DFT results

Compound	Space group	Case	observed	Theory	Remark	Surface energy [J/m²]
bcc In	-	(110) surface, 8.1-Å-thick slab	In (phase not stated): mean surface energy 0.674 J/m² (high temperature, printed temperature unit doubtful)	LDA (VWN)	doubtful: it includes the strain energy of another functional's geometry	0.5
IrPtSi2 (iridium platinum silicide)	P21/m	(001) surface, 12.2-Å-thick slab	-	MACE-MPA-0 (machine-learned potential)	-	1.7
NiSi2 (nickel silicide)	Fm-3m	(111) surface, 12.5-Å-thick slab	-	DFT-PBEsol	-	1.2
ferruccite (NaBF4)	Cmcm	(001) surface, 6.9 Å film	-	PBE+D3(BJ)	doubtful: it includes the strain energy of another functional's geometry	0.2
ThCr2Si2-type YIr2Si2	-	(100) surface, 6.0-Å-thick slab	-	DFT-PBE	doubtful: it includes the strain energy of another functional's geometry	2.0
rock-salt TaC	-	(001) surface, 17.9-Å-thick slab	TaC (phase not stated): mean surface energy 1.29 J/m² (1373 K)	RPBE	-	1.4
La2Ni2In intermetallic	P4/mbm	(101) surface, 5.2-Å-thick slab	-	DFT-PBE	-	0.9
InGaAlAs3 (indium gallium aluminum arsenide)	Cm	(010) surface, 4.2-Å-thick slab	-	PET-OMAD-S+D3(BJ) (machine-learned potential)	-	0.8
L12 MnPt3	Pm-3m	(111) surface, 11.2-Å-thick slab	-	revPBE	doubtful: it includes the strain energy of another functional's geometry	1.4
ZrS (zirconium sulfide)	P63/mmc	(10-10) surface, 8.7-Å-thick slab	-	DFT (LDA)	doubtful: it includes the strain energy of another functional's geometry	1.5
Ge1 O4 Zn2	I-42d	(110) surface, 7.6-Å-thick slab	-	DFT-PBEsol	-	0.9
Pb3Si2C	I-4m2	(100) surface, 6.2 Å film	-	PW91	doubtful: it includes the strain energy of another functional's geometry	0.3
AgCuS (silver copper sulfide)	Cmcm	(010) surface, 10.1-Å-thick slab	-	DFT-PBEsol	-	0.4
Hg	P6/mmm	(11-20) surface, 8.4-Å-thick slab	-	DFT-PBE	-	0.1
TiCoSi	Pnma	(001) surface, 10.3 Å film	-	DFT-PBE	-	2.7
CoGe2 (cobalt germanide)	P-3m1	(10-10) surface, 13.1-Å-thick slab	-	MACE-MPA-0 (machine-learned potential)	-	0.4